Ru [P6_3/mmc, no. 194], vacancy-trapped bromine, nearest neighbors of Br: 12 Ru
functional: r²SCAN
energy quantum of the softest of the three localised bromine vibrations with the host held fixed: 11 meV
Br vibrational energy ħω (middle of three modes, frozen host lattice): 11 meV
highest of the three localised-mode energies of bromine (frozen host): 15 meV

TiSi2 [Fddd, no. 70], bromine interstitial defect, energetically most favorable site, Br dislodges Si and takes its place, 5 Ti and 10 Si around Br, host Si moved off regular sites
functional: r²SCAN
energy quantum of the softest of the three localised bromine vibrations with the host held fixed: 20 meV
Br vibrational energy ħω (middle of three modes, frozen host lattice): 23 meV
highest of the three localised-mode energies of bromine (frozen host): 24 meV

NiAl [Pm-3m, no. 221], V_Ni–Br complex, Br with 8 Al and 6 Ni neighbors
functional: r²SCAN
energy quantum of the softest of the three localised bromine vibrations with the host held fixed: 16 meV
Br vibrational energy ħω (middle of three modes, frozen host lattice): 16 meV
highest of the three localised-mode energies of bromine (frozen host): 16 meV